DFT results

| Crystal | Symmetry | Case | Functional | E_ZPL (electron capture, initial charge 0) [eV] | Franck–Condon shift for electron capture at charge 0 [eV] | Average phonon energy for electron capture in charge state 0 [meV] | Classical barrier for nonradiative electron capture in the 0 charge state [eV] | Photoluminescence linewidth at 300 K for recombination of a conduction-band electron with the defect in charge state 0 [eV] |
|---|---|---|---|---|---|---|---|---|
| h-BN | P63/mmc | Li on B's site | r2SCAN+rVV10 with HSE06 band edges | 2.89 | 0.49 | 115 | 2.94 | 0.57 |